Calculated properties

rSCAN predicts that Cl4 Te1 [I4₁/amd, #141] (remark: doubtful) has a direction-averaged hole mass mh (harmonic mean) of 2.319 m_e.
r2SCANh predicts that F6 Hf1 Sr1 [R-3, #148] has a calculated electronic band gap of 9.07 eV.